First-principles data

RPBE//r2SCAN+rVV10 run on Si0.5Ge0.5(100)-(2×1), one H per dimer atom, with 3.3 H per nm² then replaced by F, removal of one surface atom as SiF(g), 1.23 nm² surface cell (remark: not checked against measurements; an upper bound; one random arrangement of the alloy) finished: removal energy at the easiest site found, with any ligands taken from the surface = 4.54 eV
rev-vdW-DF2//r2SCAN+rVV10 run on mixed Cl/F-terminated Si(100)-(2×1), made from the one-Cl-per-dimer-atom surface by replacing 3.4 Cl per nm² with F, removal of one surface atom as SiF2(g), 1.18 nm² surface cell (remark: not checked against measurements; an upper bound) finished: removal energy at the easiest site found, with any ligands taken from the surface = 4.75 eV
RPBE//r2SCAN+rVV10 run on O-adsorbed Cu(111) (θ = 6.1 O/nm², initially adsorbate-free surface), removal of one surface atom as CuO(g), 0.66 nm² surface cell (remark: not checked against measurements; an upper bound) finished: removal energy at the easiest site found, with any ligands taken from the surface = 4.10 eV
RPBE//r2SCAN+rVV10 run on H-adsorbed Ru(0001) (θ = 4.0 H/nm², initially adsorbate-free surface), removal of one surface atom as Ru(g), 0.76 nm² surface cell (remark: not checked against measurements; an upper bound) finished: removal energy at the easiest site found, with any ligands taken from the surface = 7.50 eV
rev-vdW-DF2//r2SCAN+rVV10 run on rearranged form of bare β-Si3N4(0001), after replacing 2.0 N per nm² by 3 F each, removal of one surface atom as SiF4(g), 1.50 nm² cell (remark: not checked against measurements; a rebuilt layer, which a real surface needn't reach; an upper bound) finished: removal energy at the easiest site found, with any ligands taken from the surface = 9.77 eV
rev-vdW-DF2//r2SCAN+rVV10 run on reorganized amorphous SiO2 surface with fluorine after HF adsorption to a coverage of 5.5 nm⁻², removal of one surface atom as SiF4(g), 1.45 nm² surface cell (remark: not checked against measurements; a rebuilt layer, which a real surface needn't reach; an upper bound; one patch of a glass that a learned potential made) finished: removal energy at the easiest site found, with any ligands taken from the surface = 0.74 eV
r2SCAN+rVV10 run on H-terminated Ge(111) (one H per top Ge atom) with 4.8 H per nm² replaced by I, removal of one surface atom as GeI2(g), 1.25 nm² surface cell (remark: not checked against measurements; an upper bound) finished: removal energy at the easiest site found, with any ligands taken from the surface = 4.31 eV
rev-vdW-DF2//r2SCAN+rVV10 run on HCl-treated amorphous HfO2 (bare before treatment, 2.5 HCl/nm² adsorbed), removal of one surface atom as H2O(g), 1.20 nm² surface cell (remark: not checked against measurements; a rebuilt layer, which a real surface needn't reach; an upper bound; one patch of a glass that a learned potential made) finished: removal energy at the easiest site found, with any ligands taken from the surface = 1.29 eV
RPBE//r2SCAN+rVV10 run on initially bare monoclinic ZrO2(-111), after adsorbing 10.5 HCl per nm², removal of one surface atom as H2O(g), 1.33 nm² cell (remark: not checked against measurements; a rebuilt layer, which a real surface needn't reach; an upper bound) finished: removal energy at the easiest site found, with any ligands taken from the surface = 0.50 eV
rev-vdW-DF2//r2SCAN+rVV10 run on HCl/AlN(10-10) (9.7 molecules nm⁻² adsorbed on the clean surface), removal of one surface atom as NH3(g), 0.93 nm² surface cell (remark: not checked against measurements; a rebuilt layer, which a real surface needn't reach; an upper bound) finished: removal energy at the easiest site found, with any ligands taken from the surface = 2.43 eV
r2SCAN+rVV10 run on TiO2 (anatase) (101) surface, clean before treatment, with O loss of 3.4 atoms/nm² compensated by 2 F per lost O, removal of one surface atom as TiF4(g), 1.16 nm² surface cell (remark: not checked against measurements; an upper bound) finished: removal energy at the easiest site found, with any ligands taken from the surface = 3.65 eV
r2SCAN+rVV10 run on initially bare Al(100), after adsorbing 9.4 F per nm², removal of one surface atom as AlF3(g), 1.27 nm² cell (remark: not checked against measurements; a rebuilt layer, which a real surface needn't reach; an upper bound) finished: removal energy at the easiest site found, with any ligands taken from the surface = 2.52 eV